First-principles data

KGd2AgS4 (space group Cmcm) by DFT (r2SCAN) -> free path beyond which half of the heat is carried at 300 K by the Boltzmann equation in r2SCAN 34.6 nm, share of the heat-carrying phonons' scattering that is by four-phonon collisions at 300 K by the Boltzmann equation in r2SCAN 13.6 %